Computed values

formula, symmetry, functional, transverse speed of sound in a polycrystal [km/s], elastic Debye temperature [K]
RhCuNi2Pd2, I4mm, PET-OMat-S (machine-learned potential), 2.541, 359.4
Al₄Si₂SeS, I4̄, r2SCAN, 3.843, 451.3
CdZn₂HgSe₃Te, Cm, PBEsol, 1.760, 196.8
YIn2Sc3Pd6, Immm, PBEsol, 2.046, 263.4
Cu₂CdSiSSe₃, Cm, PBEsol, 2.235, 270.2
Fe₅Sb₃As, Imm2, PET-OMat-S (machine-learned potential), 2.382, 313.3
Sc₆Zr₃SO₂, C2/m, MACE-MPA-0 (machine-learned potential), 2.808, 352.8
AlB₂AsPSb, Cm, HSE06, 4.213, 534.8